Task: estimate the r²SCAN+rVV10 result for the etch step *InF + HF(g) → *InF-F + H (on 1 O) (HF splitting its H-F bond) on fluorinated bixbyite In2O3(111), with 3.4 bridging F per nm² (at a site with one In that starts bonded to O at 2.15, O at 2.16, O at 2.20, O at 2.25, O at 2.27 and F at 2.28 Å, 1.78 nm² cell).
Answer: length of the new In-F bond in the product 2.04 Å